Calculated properties

compound & space group & method & E_form [eV per atom] \\
\hline
BiGeLa4N & Cmcm & r2SCAN+rVV10 & -1.11 \\